Simulation summary

r2SCAN meta-GGA run on Fe3IrO6 (Ia-3) finished: magnetisation with spins free to turn = 0.00 T, lead of the lowest order, collinear or not, over parallel spins = 180 meV per magnetic atom
r²SCAN+U run on LaCu₃AlTc₃O₁₂ (P2/c) finished: magnetisation with spins free to turn = 0.04 T, net moment per magnetic atom with spins free to turn = 0.11 μB
r²SCAN+rVV10 run on MnS2 (P-3m1) finished: magnetisation with spins free to turn = 0.00 T, net moment per magnetic atom with spins free to turn = 0.00 μB
DFT-LDA run on Mn3Pd (P-4m2) finished: magnetisation with spins free to turn = 0.00 T, lead of the lowest order, collinear or not, over parallel spins = 372 meV per magnetic atom
r2SCAN meta-GGA run on Ag₅Fe₃F₁₄ (R3̄m) finished: magnetisation with spins free to turn = 0.00 T, net moment per magnetic atom with spins free to turn = 0.00 μB
r²SCAN+U+rVV10 run on Fe3(HPO4)(H2PO4)(OH)6·6H2O (P1) finished: magnetisation with spins free to turn = 0.00 T, net moment per magnetic atom with spins free to turn = 0.00 μB
r²SCAN+U run on Fe3AsO6 (R3) finished: magnetisation with spins free to turn = 0.00 T, net moment per magnetic atom with spins free to turn = 0.00 μB
r²SCAN+U run on cuprous ferrite (I2₁3) finished: magnetisation with spins free to turn = 0.00 T, lead of the lowest order, collinear or not, over parallel spins = 193 meV per magnetic atom